DFT results

[PBEsol] 180° ferroelectric domain wall parallel to (010) in the polar orthorhombic (Pca2_1) phase of ZrO₂, with the tetragonal pattern reversed and the polar layers in register, which is locally Pbca (remark: not checked against measurements): domain wall energy = -16.9 mJ/m², barrier for the whole domain wall to move one step, with oxygen crossing the cation plane = 186.5 mJ/m², ΔP across the wall, with O crossing the cation plane = 132.6 μC/cm2
[PBEsol] Pca21-HfO₂ 90° domain wall (head-to-tail, (011) plane), a twin that exchanges b and c, by the operation (-a,c,b) (remark: not checked against measurements): domain wall energy = 585.4 mJ/m², barrier for rigid one-step wall motion, O staying in its cation tetrahedron = 129.6 mJ/m², cross-wall polarization change (O staying in its cation tetrahedron) = 77.1 μC/cm2